DFT results

BiCa₂MgN in No. 123; HSE06 (remark: doubtful: it includes the strain energy of another functional's geometry); formation energy referenced to the Pm3̄m phases of Ca₃NBi and Mg₃NBi: 0.491 meV atom⁻¹